Computed values

Crystal	Symmetry	System	Method	Remark	Result
TiSi (titanium monosilicide)	Pnma	Iᵢ migration, at rest I takes a site of Si and pushes that atom out, at the highest saddle for diffusion along [100], I next to 6 Ti and 3 Si, host Si/Ti displaced off the lattice sites	r2SCAN	rough, from a coarse k-mesh	Ω_rel 38.4 Å3
HfZrO₄ (HZO)	Pc	Sc–Sc defect pair (Sc(Hf)–Sc(Hf)), alloy with ordered site occupancies, energetically preferred defect structure taken separately for each charge	r2SCAN	not checked against measurements	relaxation volume ΔV_rel of the 0 charge state 3.8 Å3; formation energy sensitivity to equibiaxial tensile strain in the (001) plane for the defect with charge 0, ∂E_form/∂ε 2 meV/%; strain coefficient of the formation energy for uniaxial stress along [100], tension positive, charge state q = 0 52 meV/%
ZnTe	F-43m	N on Te's site, in its lowest form at each charge	r2SCAN	not checked against measurements	relaxation volume in charge state -1 with the Fermi level at the valence band maximum -48.6 Å3; defect relaxation volume in charge state -1 at EF = E_CBM -64.8 Å3; formation energy shift per percent of tensile biaxial (001) strain, q = -1, at EF = EV 138 meV/%; ∂E_form/∂ε for [110] uniaxial loading with free lateral relaxation, tensile strain positive, charge -1, Fermi energy at the VBM 69 meV/%
sapphire (alumina)	-	C–Ca defect pair (C(Al)–Ca(Al)), lowest formation energy configuration for each q	r2SCAN	not checked against measurements	relaxation volume ΔV_rel of the 0 charge state 13.2 Å3; formation energy sensitivity to equibiaxial tensile strain in the (001) plane for the defect with charge 0, ∂E_form/∂ε -317 meV/%; strain sensitivity of the defect formation energy under [100] uniaxial tensile stress, signed minimum over orientations (q = 0) -155 meV/%; dE_f/dε for uniaxial stress ∥ [100] (ε > 0 in tension, q = 0, max. over orientations) -74 meV/%
wurtzite zinc oxide	-	Cu–Sn defect pair (Cu(Zn)–Sn(Zn)), lowest formation energy configuration for each q	HSEsol	not checked against measurements	relaxation volume in charge state +1 with the Fermi level at the valence band maximum 11.1 Å3; defect relaxation volume in charge state +1 at EF = E_CBM 13.4 Å3; formation energy shift per percent of tensile biaxial (001) strain, q = +1, at EF = EV -223 meV/%; dE_f/dε for uniaxial stress ∥ [100] (ε > 0 in tension, q = +1, EF = E_VBM, min. over orientations) -76 meV/%; maximum strain derivative of the defect formation energy over orientations, uniaxial tension along [100], charge state +1, Fermi level at the VBM -54 meV/%
4H-silicon carbide	-	Ti–vacancy defect pair (Ti(Si)–Va(Si)), lowest formation energy configuration for each q	DD-r2SCAN	not checked against measurements	relaxation volume in charge state -2 with the Fermi level at the valence band maximum 8.1 Å3; defect relaxation volume in charge state -2 at EF = E_CBM 7.1 Å3; formation energy shift per percent of tensile biaxial (001) strain, q = -2, at EF = EV -201 meV/%; dE_f/dε for uniaxial stress ∥ [100] (ε > 0 in tension, q = -2, EF = E_VBM, min. over orientations) -97 meV/%; maximum strain derivative of the defect formation energy over orientations, uniaxial tension along [100], charge state -2, Fermi level at the VBM -72 meV/%
cubic scandium oxide	Ia3̄	Mg–vacancy defect pair (Mg(Sc)–Va(Sc)), lowest formation energy configuration for each q	DD-r2SCAN	not checked against measurements	relaxation volume in charge state -1 with the Fermi level at the valence band maximum 1.8 Å3; defect relaxation volume in charge state -1 at EF = E_CBM 0.5 Å3
wurtzite AlN	P63mc	Li on Al's site next to Mg on Al's site, in its lowest form at each charge	HSE06	the pair may not be bound; not checked against measurements	relaxation volume in charge state -2 with the Fermi level at the valence band maximum 8.9 Å3; defect relaxation volume in charge state -2 at EF = E_CBM -5.1 Å3; formation energy shift per percent of tensile biaxial (001) strain, q = -2, at EF = EV -470 meV/%; dE_f/dε for uniaxial stress ∥ [100] (ε > 0 in tension, q = -2, EF = E_VBM, min. over orientations) -169 meV/%; maximum strain derivative of the defect formation energy over orientations, uniaxial tension along [100], charge state -2, Fermi level at the VBM -166 meV/%
cubic yttrium oxide	-	Hf–N defect pair (Hf(Y)–N(O)), lowest formation energy configuration for each q	r2SCAN	not checked against measurements	relaxation volume in charge state +1 with the Fermi level at the valence band maximum -5.3 Å3; defect relaxation volume in charge state +1 at EF = E_CBM -1.0 Å3
rock salt magnesium oxide	-	interstitial He, at the global minimum of its migration energy profile	HSE06	not checked against measurements	relaxation volume ΔV_rel of the 0 charge state 6.7 Å3
m-hafnium oxide	-	La–F defect pair (La(Hf)–Fᵢ), lowest formation energy configuration for each q	r2SCAN	not checked against measurements	relaxation volume in charge state -2 with the Fermi level at the valence band maximum 19.2 Å3; defect relaxation volume in charge state -2 at EF = E_CBM 17.5 Å3; formation energy shift per percent of tensile biaxial (001) strain, q = -2, at EF = EV -251 meV/%; ∂E_form/∂ε for [100] uniaxial loading with free lateral relaxation, tensile strain positive, charge -2, Fermi energy at the VBM -139 meV/%
Si2N2O	Cmc21	interstitial Cr, in the lowest form on its migration path	r2SCAN	a rival form or path lies close; not checked against measurements	relaxation volume in charge state +2 with the Fermi level at the valence band maximum -8.0 Å3; defect relaxation volume in charge state +2 at EF = E_CBM 13.3 Å3